Calculated properties

Formula & Symmetry & System & Theory & Remark & Result & experiment \\
\hline
LaNi$_3$Zn$_2$ & - & thin (110)-oriented layer, roughly 12 angstroms thick, using the ordered phase's crystallographic axes & GGA-PBEsol & - & cell parameter a 4.957 Å; unit cell dimension b 6.185 Å; avg. NN distance r$_{NN}$ 2.443 Å; thickness between the outermost atoms 10.80 Å & - \\
triclinic SrMgHfZrSb$_4$ & P$\bar{1}$ & - & r2SCAN meta-GGA & - & mass per unit volume 6.399 g cm⁻³; avg. NN distance r$_{NN}$ 2.967 Å; cell parameter a 8.388 Å; unit cell dimension b 8.390 Å; c lattice constant 8.824 Å; mean bond length at the Mg site for 6-fold coordination 3.115 Å & - \\
HfS3 & P21/m & V substituting for Hf, 1 in 8 & vdW-DF-cx & doubtful: it includes the strain energy of another functional's geometry & ΔE$_{sub}$ 2.64 eV & - \\
hexagonal Hf$_3$Ti$_2$In$_3$ & P6$_3$/mcm & - & PET-MAD-S 1.6 (machine-learned potential) & - & compression modulus 102 GPa & - \\
monoclinic Pd$_8$SbP$_2$(100) surface & C2/m & 3.5-Å-thick slab & HSE06 hybrid DFT & - & calculated VBM–CBM gap 0.00 eV & - \\
monoclinic HfZrSeSTe$_2$ & C2/m & - & r²SCAN+D3(BJ) & - & mass per unit volume 6.468 g cm⁻³; avg. NN distance r$_{NN}$ 2.740 Å; cell parameter a 26.55 Å; unit cell dimension b 3.828 Å; c lattice constant 6.633 Å; conventional unit-cell parameter β 104.4 degrees & - \\
orthorhombic CaPtAl$_4$(110) surface & Cmcm & 8.1-Å-thick slab & GGA-PBEsol & - & E$_{surf}$ 1.37 J m-2 & - \\
trigonal Sr$_3$Fe$_2$CoO$_9$ & P$\bar{3}$m1 & La$_{Sr}$ center (site 1 of 2), substitution level 1/9 & r2SCAN meta-GGA & - & DOS near E$_F$ (about ±0.4 eV) 0.221 states/eV per atom; degree of spin polarisation around E$_F$ -23.21 %; cell spin magnetic moment 29.01 μ_B; maximum local spin moment 3.133 μ_B & - \\
orthorhombic CuBiSF$_2$ & Cmcm & - & vdW-DF-cx & doubtful: it relaxed to a cell whose proportions differ from the given one's by over 8% & harmonic mean of the directional hole effective masses 0.707 m_e & - \\
tetragonal KCeSe$_4$(100) surface & P4/nbm & 12.5-Å-thick slab & r2SCAN meta-GGA & - & maximum local spin moment 0.915 μ_B & - \\
tetragonal YCuZnAl$_2$ & I4mm & neutral Y$_{i}$ center, 25 atoms per supercell, pure elements as reference & BLYP & doubtful: it includes the strain energy of another functional's geometry & E$_f$ 5.25 eV & - \\
cubic Na$_3$NbSe$_4$(001) surface & I$\bar{4}$3m & 7.4-Å-thick slab & HSE06 hybrid DFT & - & ionization energy 6.61 eV & - \\
tetragonal dizinc titanate & P4$_3$22 & - & evGW0@r²SCAN & - & calculated largest spacing between adjacent energy levels near the Fermi level 5.186 eV; calculated energy gap between occupied and unoccupied states 5.186 eV & Zn2TiO4 (cubic inverse spinel, Fd-3m): optical gap = 3.44 eV (direct Tauc plot, phase assigned within multiphase powder, diffuse reflectance Tauc plot) \\
Ba2ScIrO6 & Fm-3m & C substituting for O, 1 in 18 & r2SCAN meta-GGA & - & ΔE$_{sub}$ 5.13 eV & - \\
orthorhombic InAl$_2$As$_3$(100) surface & Cmc2$_1$ & 12.3-Å-thick slab & r2SCAN meta-GGA & - & CBM depth below vacuum 3.82 eV & - \\
rhombohedral YAgOSe & R$\bar{3}$m & - & HISS & - & calculated VBM–CBM gap 1.97 eV & - \\
C15 NbCr$_2$ & Fd$\bar{3}$m & - & TM & - & DOS near E$_F$ (about ±0.4 eV) 1.097 states/eV per atom & - \\
orthorhombic neptunium(III) iodide & Cmcm & freestanding sheet, 1 ML & rVV10+SOC & - & ionization energy 4.89 eV & - \\
TaPd6Cu5 & - & (010) film, about 12 Å thick ({110} on the underlying tetragonal axes) & DFT-LDA & - & work function 4.88 eV & - \\
Zr3Ir2PdAl3 & P-62m & - & GGA-PBEsol & - & E$_f$ -0.89 eV/atom & - \\
tetragonal Ir$_2$CoPt(110) surface & P4mm & 5.7-Å-thick slab & GGA-PBEsol & - & avg. NN distance r$_{NN}$ 2.549 Å; slab thickness d between the centres of the outermost atoms 3.777 Å; shortest nearest-neighbor distance 2.461 Å & - \\
monoclinic CdHg$_3$BeSTe$_4$ & Pm & - & GGA-PBEsol & - & cell volume per atom 30.0 A^3/atom & - \\
cubic TiTaWAl & F$\bar{4}$3m & - & r2SCAN meta-GGA & - & cell parameter a 6.396 Å; mass per unit volume 11.16 g cm⁻³; avg. NN distance r$_{NN}$ 2.769 Å; shortest nearest-neighbor distance 2.769 Å & - \\
CoCuIn3 & P3m1 & (11-20) surface, 4.4 Å film & HSE06 hybrid DFT & doubtful & DOS near E$_F$ (about ±0.2 eV) 0.432 states/eV per atom & - \\
monoclinic Pd$_5$Au(010) surface & C2/m & 12.4-Å-thick slab & r²SCAN+SOC & - & work function 4.73 eV & - \\
hexagonal SnSSe & P6$_3$mc & freestanding sheet, 1 ML & r²SCAN+D3(BJ) & - & cleaving energy 0.29 J m-2 & - \\
rhombohedral YBiO$_3$ & R3c & Sb$_{Bi}$ center, substitution level 1/6 & MACE-MPA-0 (machine-learned potential) & - & ΔE$_{sub}$ 0.08 eV & - \\
hexagonal Ti$_2$Mn$_3$Si & P6$_3$/mmc & - & BLYP & - & calculated VBM–CBM gap 0.00 eV & - \\
hexagonal Pt$_3$Sn(0001) surface & P6$_3$/mmc & 6.9-Å-thick slab & HSE06 hybrid DFT & - & work function 5.21 eV & - \\
Cm3CdO4 & Pm-3m & - & GGA-PBEsol & not the ground state & longitudinal wave velocity of the polycrystalline aggregate 3.895 km s⁻¹; S-wave velocity of the polycrystalline material 1.927 km s⁻¹; Debye temperature derived from elastic moduli 262.0 K & - \\
ZrGa2-type TiAl$_2$ & - & Na$_{Ti}$ center, substitution level 1/12 & SOGGA & doubtful: it includes the strain energy of another functional's geometry & ΔE$_{sub}$ 2.65 eV & - \\
triclinic KAgReBr$_5$Cl & P1 & - & GGA-PBEsol & doubtful & harmonic mean of the directional hole effective masses 2.637 m_e & - \\